First-principles data

Task: estimate the rev-vdW-DF2 result for a (1 1 0)-oriented NaCl-type tin(II) selenide surface (10.5 Å thick film) (remark: doubtful).
Answer: work function 4.3 eV
Measurements on SnSe (Pnma) find a work function of 3.9 eV.

Task: estimate the DFT (LDA) result for a (0 0 1)-oriented orthorhombic nickel germanide surface (8.8 Å thick film).
Answer: work function 4.6 eV

Task: estimate the DFT-PBE result for the (010) surface of PtNiGe2 [P21/m] (3.6 Å film).
Answer: work function 4.8 eV

Q: What does DFT-PBEsol give for Al substituting for Cd in a sheet of CdI2 (under +2.25% of biaxial strain in its plane, 8.33% Al)?
A: The work function is 4.0 eV.

Q: What does AM05 give for an atomically thin sheet of Ge1 Sb2 Se4 [No. 160] (2-layer) (remark: doubtful)?
A: The work function is 4.5 eV.

Q: What does DFT-PBE give for a (10$\bar{1}$1)-oriented Pt1 Te1 surface [No. 166] (6.8 Å thick film)?
A: The work function is 4.2 eV.

Task: estimate the DFT-PBE result for a (11$\bar{2}$0)-oriented Ti$_{2}$CSn MAX phase surface [No. 194] (4.8 Å thick film).
Answer: work function 3.5 eV

Task: estimate the DFT-PBEsol result for the (10-10) surface of hcp Y [P63/mmc] (15.6 Å film).
Answer: work function 3.4 eV
Measurements on Y (hcp, P63/mmc) find a work function of 3.1 eV (polycrystal).